DFT results

WVO4 [Cmmm, #65] was studied in revTPSS (remark: doubtful: it includes the strain energy of another functional's geometry), where its ΔH_f equals -2.07 eV per atom.

Within r²SCAN, Fe2RhCo [Cmmm, #65] (remark: doubtful: it includes the strain energy of another functional's geometry) is found to have a ΔH_f of -0.20 eV per atom.

YAl2N3 [P-3m1, #164] was studied in r²SCAN, where its ΔH_f equals -1.35 eV per atom.

ScTiN2 [Pmmn] was studied in PBE, where its ΔH_f equals -1.83 eV per atom.